First-principles data

compound	method	remark	result
CuInS$_2$(103) (I$\bar{4}$2d) with an AgGaS$_2$(103) (I$\bar{4}$2d) overlayer, coincidence cell 2	r²SCAN+rVV10 with dielectric-dependent hybrid r²SCAN band edges	not checked against measurements	barrier height for holes going from AgGaS$_2$ to CuInS$_2$ -0.79 eV; barrier height for electrons going from CuInS$_2$ to AgGaS$_2$ 0.71 eV
SrS$_2$(112) (I4/mcm) with an AgBr(100) (Fm$\bar{3}$m) overlayer	r²SCAN+rVV10 with HSE06 band edges	-	barrier height for holes going from AgBr to SrS$_2$ -0.86 eV; barrier height for electrons going from SrS$_2$ to AgBr -1.29 eV
BiO$_2$(100) (C2/c) with a GaP(100) (F$\bar{4}$3m) overlayer	r²SCAN+rVV10 with HSE06 band edges	-	barrier height for holes going from GaP to BiO$_2$ 0.37 eV; barrier height for electrons going from BiO$_2$ to GaP 0.27 eV
CaO$_2$(001) (I4/mmm) with a SbI$_3$(10$\bar{1}$1) (R$\bar{3}$) overlayer	r²SCAN+rVV10 with HSE06 band edges	-	barrier height for holes going from SbI$_3$ to CaO$_2$ 0.27 eV; barrier height for electrons going from CaO$_2$ to SbI$_3$ -2.65 eV